{"compound": "VHf3C3N", "space_group": "R3m", "method": "WC", "electronic DOS in a window of about ±0.2 eV centered on the Fermi energy [states/eV per atom]": 0.217}
{"compound": "InBa2SbP", "space_group": "P21/m", "method": "PBEsol+D3(BJ)", "electronic DOS in a window of about ±0.2 eV centered on the Fermi energy [states/eV per atom]": 0.457}
{"compound": "yttrium hexaboride (YB6)", "space_group": "Pm-3m", "system": "-2% isotropic strain within the (110) plane", "method": "DFT-HSE06", "electronic DOS in a window of about ±0.2 eV centered on the Fermi energy [states/eV per atom]": 0.102}
{"compound": "AgCo3Rh", "space_group": "R3m", "method": "DFT-r2SCAN", "electronic DOS in a window of about ±0.2 eV centered on the Fermi energy [states/eV per atom]": 0.863, "near-EF spin polarization [%]": -65.53, "largest local spin magnetic moment μ_spin [μB]": 2.075}
{"compound": "Rh8MoTa", "space_group": "Cmmm", "method": "DFT-PBEsol", "electronic DOS in a window of about ±0.2 eV centered on the Fermi energy [states/eV per atom]": 1.097}
{"compound": "AlTi2N MAX phase", "system": "+1.5% isotropic strain within the (11-20) plane", "method": "MS2", "electronic DOS in a window of about ±0.2 eV centered on the Fermi energy [states/eV per atom]": 0.448}
{"compound": "PtTiSe2Te2", "space_group": "P3m1", "system": "[1-100] axis strained by +3%, remaining dimensions unchanged", "method": "r2SCAN+D3(BJ)", "electronic DOS in a window of about ±0.2 eV centered on the Fermi energy [states/eV per atom]": 0.335, "E_strained − E_unstrained [meV/atom]": 7.398, "uniaxial stress (tension positive) [GPa]": 3.255}
{"compound": "AlPt3CuTi", "space_group": "Amm2", "method": "WC", "electronic DOS in a window of about ±0.2 eV centered on the Fermi energy [states/eV per atom]": 0.593}
{"compound": "BaCu2O3", "space_group": "Cmmm", "system": "+0.5% biaxial strain in the (001) plane", "method": "vdW-DF-C09", "electronic DOS in a window of about ±0.2 eV centered on the Fermi energy [states/eV per atom]": 0.302}
{"compound": "YRu3B2", "space_group": "P6/mmm", "method": "PBEsol+SOC", "electronic DOS in a window of about ±0.2 eV centered on the Fermi energy [states/eV per atom]": 0.634}
{"compound": "TiZr3As4", "space_group": "P3m1", "system": "under an applied pressure of 7.5 GPa", "method": "OFR2", "electronic DOS in a window of about ±0.2 eV centered on the Fermi energy [states/eV per atom]": 0.338}
{"compound": "InCoFeTi", "space_group": "F-43m", "system": "cell parameters taken from TiFeCoAl", "method": "WC", "electronic DOS in a window of about ±0.2 eV centered on the Fermi energy [states/eV per atom]": 0.225, "Fermi-surface average of vF [10⁵ m/s]": 2.503, "largest local spin magnetic moment μ_spin [μB]": 0.000}
{"compound": "ZnV3", "space_group": "Pm-3m", "method": "LAK", "electronic DOS in a window of about ±0.2 eV centered on the Fermi energy [states/eV per atom]": 0.691, "Fermi-surface average of vF [10⁵ m/s]": 3.535, "near-EF spin polarization [%]": -10.47, "largest local spin magnetic moment μ_spin [μB]": 0.557}
{"compound": "Co3Ag2Cu2", "space_group": "Cm", "system": "at 15 GPa", "method": "DFT-PBEsol", "electronic DOS in a window of about ±0.2 eV centered on the Fermi energy [states/eV per atom]": 0.857, "near-EF spin polarization [%]": -63.13, "largest local spin magnetic moment μ_spin [μB]": 1.534}
{"compound": "Fe4Pt3Pd", "space_group": "Pmmm", "method": "DFT (LDA)", "electronic DOS in a window of about ±0.2 eV centered on the Fermi energy [states/eV per atom]": 0.738, "near-EF spin polarization [%]": -38.40, "largest local spin magnetic moment μ_spin [μB]": 2.885}
{"compound": "Cu3Ni4Co", "space_group": "Cmmm", "method": "DFT-PBEsol", "electronic DOS in a window of about ±0.2 eV centered on the Fermi energy [states/eV per atom]": 1.101, "near-EF spin polarization [%]": -66.70, "largest local spin magnetic moment μ_spin [μB]": 1.750}